DFT results

When C₂HgN₂ (I-42d) is calculated with HSE06+D3, the computed Eg is 6.26 eV.
When TlWCl₆ (F-43m) is calculated with DFT-HSE06, the computed Eg is 0.00 eV.
When Bi₂Zr₃As (Cmcm) (cell parameters taken from Zr₃Bi₂Sb) is calculated with HSEsol, the computed Eg is 0.00 eV.
We ran DFT-r2SCAN on Cs2ZrClBr5 (I4mm) and found that its computed minimum direct band gap is 3.172 eV.
When C₃H₅N₉ (P-1) is calculated with HSE06+D3(BJ), the computed Eg is 4.57 eV.
When BiAg₃Se₄ (I-42m) is calculated with DFT-r2SCAN, the E_f is -0.11 eV per atom.
When Ir₂CaBaO₈ (C2) is calculated with BLYP, the net magnetic moment μ is 0.15 μ_B/atom.
We ran r²SCAN+rVV10 on CuSc₂GeO₅ (P3m1) and found that its DOS near EF (about ±0.2 eV) is 0.264 states/eV per atom, its spin polarization near EF is -53.75 % and its maximum local spin moment is 0.401 μB.